an O vacancy with added H near the interface of amorphous Al2O3 on amorphous InGa3Zn2O8, 2.0 Å into the amorphous Al2O3 from interface 1 by r2SCAN (remark: one site in one model; the defect moves or rebonds away from this site; an unsure charge correction; a lower structure may be missing; the passivant doesn't stay bonded at the defect; includes a wider rearrangement of the stack; not checked against measurements) -> EB, positive when bound, relative to interstitial H 4.1 Å deep in amorphous Al₂O₃, EF = E_VBM of amorphous InGa₃Zn₂O₈ 0.39 eV, binding energy relative to interstitial H 4.1 Å into amorphous Al₂O₃, bound positive, Fermi level at the amorphous InGa₃Zn₂O₈ conduction band edge 0.39 eV